Simulation summary

Compound; Case; Functional; Remark; Result
non-crystalline InGaZnO₄; O atom (bonded to 1 In and 2 Ga at 1.82 to 2.16 Å), defect-free, melt-quenched sample 7; r²SCAN; "such values missed their lab check; a learned potential made the glass"; "¹⁷O quadrupole coupling C_Q (eQV_zz/h) 5.16 MHz; electric-field-gradient (EFG) asymmetry η 0.38"
amorphous phase of In-Ga-Zn-O with 1:2:1 cation stoichiometry; "O atom (bonded to 2 In and 1 Ga; 3.67 Å from the defect) at an O vacancy (charge +2; the missing O was bonded to 1 In and 2 Ga; nearest metals Ga at 2.1 Å, In at 2.4 Å, Ga at 2.5 Å, Ga at 3.2 Å and Ga at 3.4 Å)"; r²SCAN; "such values missed their lab check; a learned potential made the glass"; "¹⁷O quadrupole coupling C_Q (eQV_zz/h) 3.78 MHz; electric-field-gradient (EFG) asymmetry η 0.19"
amorphous In-Ga-Zn oxide (In:Ga:Zn = 2:1:1); O atom (bonded to 2 In and 2 Zn at 1.95 to 2.17 Å), defect-free, quenched sample 6; LAK on r²SCAN geometries; "such values missed their lab check; a learned potential made the glass"; ¹⁷O quadrupole coupling C_Q (eQV_zz/h) -1.89 MHz
non-crystalline In₂O₃; "O atom (bonded to 4 In; 3.92 Å from the defect) at interstitial H (charge +1; as a hydroxyl; nearest metals In at 2.4 Å, In at 2.4 Å, In at 2.8 Å, In at 2.9 Å and In at 3.3 Å)"; HSE06 on r²SCAN geometries; "such values missed their lab check; a learned potential made the glass"; ¹⁷O quadrupole coupling C_Q (eQV_zz/h) -2.39 MHz
amorphous In-Ga-Zn oxide (In:Ga:Zn = 4:1:1); "O atom (bonded to 4 In; 3.18 Å from the defect) at an O vacancy holding two H (charge +2; as one H on metal and a hydroxyl; the missing O was bonded to 4 In; nearest metals In at 2.1 Å, In at 2.2 Å, In at 2.3 Å, In at 2.7 Å and In at 3.6 Å)"; HSE06 on r²SCAN geometries; "such values missed their lab check; a learned potential made the glass; includes a lasting rearrangement of the glass"; ¹⁷O quadrupole coupling C_Q (eQV_zz/h) -2.63 MHz
amorphous In-Ga oxide (In:Ga = 3:1); "O atom (bonded to 4 In; 3.51 Å from the defect) at interstitial H (charge -1; as a hydroxyl; nearest metals In at 2.6 Å, In at 2.7 Å, In at 2.8 Å, In at 2.9 Å and In at 3.1 Å)"; r²SCAN; "such values missed their lab check; a learned potential made the glass; it may ionize in a larger cell; metals trap two of the electrons, and in HSE06 such forms are almost never as stable as charge +1; the sign means little, as η is near 1"; "¹⁷O quadrupole coupling C_Q (eQV_zz/h) -2.09 MHz; electric-field-gradient (EFG) asymmetry η 0.97"
amorphous phase of In-Ga-Zn-O with 5:1:3 cation stoichiometry; "O atom (bonded to 2 Ga and 2 Zn; 3.93 Å from the defect) at an O vacancy (charge 0; the missing O was bonded to 1 Ga and 2 Zn; nearest metals Ga at 1.6 Å, Zn at 1.7 Å, Zn at 1.8 Å, In at 3.0 Å and Ga at 3.4 Å)"; HSE06 on r²SCAN geometries; "such values missed their lab check; a learned potential made the glass"; ¹⁷O quadrupole coupling C_Q (eQV_zz/h) 3.28 MHz
amorphous phase of In-Ga-Zn-O with 3:1:2 cation stoichiometry; "O atom (bonded to 1 In, 1 Ga and 1 Zn; 3.87 Å from the defect) at an O vacancy holding one H (charge +1; as H on metal; the missing O was bonded to 3 In and 1 Zn; nearest metals Zn at 1.7 Å, In at 2.2 Å, In at 2.5 Å, In at 2.6 Å and In at 3.4 Å)"; LAK on r²SCAN geometries; "such values missed their lab check; a learned potential made the glass; includes a lasting rearrangement of the glass"; ¹⁷O quadrupole coupling C_Q (eQV_zz/h) -4.54 MHz
amorphous phase of In-Ga-Zn-O with 4:2:3 cation stoichiometry; O atom (bonded to 1 In, 1 Ga and 1 Zn at 1.82 to 2.11 Å), defect-free, melt-quenched sample 5; r²SCAN; "such values missed their lab check; a learned potential made the glass"; "¹⁷O quadrupole coupling C_Q (eQV_zz/h) 6.12 MHz; electric-field-gradient (EFG) asymmetry η 0.11"
In-Zn-O in the amorphous phase (In:Zn at. ratio 2:1); "O atom (bonded to 2 In and 1 Zn; 3.86 Å from the defect) at interstitial H (charge -1; as a hydroxyl; nearest metals In at 2.5 Å, In at 2.8 Å, In at 2.8 Å, In at 3.1 Å and In at 3.4 Å)"; LAK on r²SCAN geometries; "such values missed their lab check; a learned potential made the glass; metals trap two of the electrons, and in HSE06 such forms are almost never as stable as charge +1; includes a lasting rearrangement of the glass"; ¹⁷O quadrupole coupling C_Q (eQV_zz/h) 4.66 MHz
In-Zn-O in the amorphous phase (In:Zn at. ratio 1:1); "O atom (bonded to 1 In and 3 Zn; 3.51 Å from the defect) at interstitial H (charge -1; as a hydroxyl; nearest metals Zn at 2.3 Å, In at 2.5 Å, In at 2.6 Å, In at 2.8 Å and In at 2.8 Å)"; r²SCAN; "such values missed their lab check; a learned potential made the glass; metals trap two of the electrons, and in HSE06 such forms are almost never as stable as charge +1; includes a lasting rearrangement of the glass"; "¹⁷O quadrupole coupling C_Q (eQV_zz/h) 2.06 MHz; electric-field-gradient (EFG) asymmetry η 0.51"
In-Zn-O in the amorphous phase (In:Zn at. ratio 1:3); "O atom (bonded to 2 In and 2 Zn; to 3 In and 2 Zn without the defect; 2.79 Å from the defect) at an O vacancy holding one H (charge -1; as H on metal; the missing O was bonded to 3 In and 1 Zn; nearest metals In at 1.7 Å, Zn at 2.0 Å, Zn at 2.2 Å, Zn at 2.7 Å and Zn at 3.0 Å)"; r²SCAN; "such values missed their lab check; a learned potential made the glass; it may ionize in a larger cell; metals trap two of the electrons, and in HSE06 such forms are almost never as stable as charge +1"; "¹⁷O quadrupole coupling C_Q (eQV_zz/h) 2.88 MHz; electric-field-gradient (EFG) asymmetry η 0.64"
Ga-Zn-O in the amorphous phase (Ga:Zn at. ratio 1:2); "O atom (bonded to 1 Ga and 3 Zn; 2.83 Å from the defect) at an O vacancy holding one H (charge -1; as H on metal; the missing O was bonded to 1 Ga and 3 Zn; nearest metals Zn at 1.5 Å, Zn at 1.6 Å, Zn at 1.8 Å, Zn at 2.0 Å and Zn at 3.3 Å)"; LAK on r²SCAN geometries; "such values missed their lab check; a learned potential made the glass; metals trap two of the electrons, and in HSE06 such forms are almost never as stable as charge +1"; ¹⁷O quadrupole coupling C_Q (eQV_zz/h) -1.48 MHz
amorphous In-Ga-Zn oxide (In:Ga:Zn = 2:2:1); O atom (bonded to 2 Ga and 1 Zn at 1.83 to 1.93 Å), defect-free, quenched sample 3; r²SCAN; "such values missed their lab check; a learned potential made the glass"; "¹⁷O quadrupole coupling C_Q (eQV_zz/h) 4.92 MHz; electric-field-gradient (EFG) asymmetry η 0.18"
In-Ga-O in the amorphous phase (In:Ga at. ratio 1:2); "O atom (bonded to 1 In and 2 Ga; 3.01 Å from the defect) at interstitial H (charge -1; as H on metal; nearest metals Ga at 1.5 Å, Ga at 2.1 Å, In at 2.8 Å, Ga at 2.8 Å and In at 2.9 Å)"; LAK on r²SCAN geometries; "such values missed their lab check; a learned potential made the glass; usually not the lowest form at this charge"; ¹⁷O quadrupole coupling C_Q (eQV_zz/h) 4.87 MHz
amorphous phase of In-Ga-Zn-O with 1:3:2 cation stoichiometry; "O atom (bonded to 1 In, 1 Ga and 1 Zn; 2.77 Å from the defect) at an O vacancy holding two H (charge +2; as one H on metal and a hydroxyl; the missing O was bonded to 2 Ga and 1 Zn; nearest metals Ga at 1.7 Å, Zn at 1.9 Å, Ga at 2.5 Å, Ga at 3.1 Å and In at 3.5 Å)"; HSE06 on r²SCAN geometries; "such values missed their lab check; a learned potential made the glass"; ¹⁷O quadrupole coupling C_Q (eQV_zz/h) 3.89 MHz
amorphous phase of In-Ga-Zn-O with 1:3:6 cation stoichiometry; "O atom (bonded to 1 In, 1 Ga and 1 Zn; 3.15 Å from the defect) at interstitial H (charge -1; as H on metal; nearest metals Zn at 1.7 Å, In at 1.8 Å, In at 2.7 Å, Zn at 3.3 Å and In at 3.4 Å)"; LAK on r²SCAN geometries; "such values missed their lab check; a learned potential made the glass; usually not the lowest form at this charge"; ¹⁷O quadrupole coupling C_Q (eQV_zz/h) 5.58 MHz
non-crystalline Ga₂O₃; O atom (bonded to 3 Ga at 1.89 to 1.94 Å) (the higher in coupling of 2 such), defect-free, melt-quenched sample 3; r²SCAN; "such values missed their lab check; a learned potential made the glass"; "¹⁷O quadrupole coupling C_Q (eQV_zz/h) 7.34 MHz; electric-field-gradient (EFG) asymmetry η 0.36"
Ga-Zn-O in the amorphous phase (Ga:Zn at. ratio 5:1); "O atom (bonded to 3 Ga; 3.95 Å from the defect) at an O vacancy (charge 0; the missing O was bonded to 3 Ga; nearest metals Ga at 1.6 Å, Ga at 1.6 Å, Ga at 2.3 Å, Ga at 3.3 Å and Ga at 3.7 Å)"; LAK on r²SCAN geometries; "such values missed their lab check; a learned potential made the glass"; ¹⁷O quadrupole coupling C_Q (eQV_zz/h) 5.17 MHz
amorphous phase of In-Ga-Zn-O with 1:1:2 cation stoichiometry; "O atom (bonded to 2 In and 2 Zn; 3.41 Å from the defect) at an O vacancy (charge 0; the missing O was bonded to 2 In and 2 Zn; nearest metals Zn at 1.7 Å, In at 2.0 Å, In at 2.1 Å, Zn at 2.4 Å and In at 3.2 Å)"; r²SCAN; "such values missed their lab check; a learned potential made the glass"; "¹⁷O quadrupole coupling C_Q (eQV_zz/h) -3.36 MHz; electric-field-gradient (EFG) asymmetry η 0.14"
amorphous phase of In-Ga-Zn-O with 10:1:1 cation stoichiometry; "O atom (neighbours Zn at 2.02 Å (which has 5 O), In at 2.12 Å (5 O), In at 2.19 Å (6 O), In at 2.23 Å (6 O); 2.54 Å from the defect) at an O vacancy (charge 0; the missing O was bonded to 4 In; nearest metals In at 1.7 Å, In at 2.3 Å, In at 2.6 Å, In at 2.7 Å and Ga at 3.4 Å)"; r²SCAN; "such values missed their lab check; a learned potential made the glass; it may ionize in a larger cell"; "¹⁷O quadrupole coupling C_Q (eQV_zz/h) -1.38 MHz; electric-field-gradient (EFG) asymmetry η 0.59"
amorphous phase of In-Ga-Zn-O with 3:1:1 cation stoichiometry; "O atom (bonded to 3 In and 1 Ga; 3.01 Å from the defect) at an O vacancy holding one H (charge +1; as H on metal; the missing O was bonded to 3 In; nearest metals In at 2.0 Å, In at 2.1 Å, In at 2.2 Å, In at 3.2 Å and Ga at 3.6 Å)"; LAK on r²SCAN geometries; "such values missed their lab check; a learned potential made the glass"; ¹⁷O quadrupole coupling C_Q (eQV_zz/h) -2.74 MHz
amorphous phase of In-Ga-Zn-O with 2:1:2 cation stoichiometry; "O atom (bonded to 2 In and 1 Zn; 2.81 Å from the defect) at an O vacancy holding one H (charge +1; as H on metal; the missing O was bonded to 1 In, 1 Ga and 1 Zn; nearest metals Ga at 1.8 Å, Zn at 1.9 Å, In at 2.2 Å, In at 3.5 Å and Ga at 3.5 Å)"; LAK on r²SCAN geometries; "such values missed their lab check; a learned potential made the glass"; ¹⁷O quadrupole coupling C_Q (eQV_zz/h) 4.36 MHz
amorphous In-Ga-Zn oxide (In:Ga:Zn = 1:4:1); "O atom (bonded to 3 Ga; 3.87 Å from the defect) at interstitial H (charge -1; as H on metal; nearest metals Ga at 1.6 Å, Ga at 1.7 Å, Ga at 2.9 Å, Ga at 3.1 Å and Ga at 3.2 Å)"; HSE06 on r²SCAN geometries; "such values missed their lab check; a learned potential made the glass; usually not the lowest form at this charge"; ¹⁷O quadrupole coupling C_Q (eQV_zz/h) 4.69 MHz
amorphous phase of In-Ga-Zn-O with 2:1:3 cation stoichiometry; O atom (bonded to 2 In and 1 Ga at 1.79 to 2.20 Å), defect-free, melt-quenched sample 2; HSE06 on r²SCAN geometries; "such values missed their lab check; a learned potential made the glass"; ¹⁷O quadrupole coupling C_Q (eQV_zz/h) 5.17 MHz
Ga-Zn-O in the amorphous phase (Ga:Zn at. ratio 1:1); "O atom (bonded to 3 Ga; 3.99 Å from the defect) at interstitial H (charge +1; as a hydroxyl; nearest metals Ga at 2.2 Å, Zn at 2.4 Å, Zn at 2.5 Å, Zn at 2.6 Å and Ga at 2.7 Å)"; r²SCAN; "such values missed their lab check; a learned potential made the glass"; "¹⁷O quadrupole coupling C_Q (eQV_zz/h) 4.67 MHz; electric-field-gradient (EFG) asymmetry η 0.47"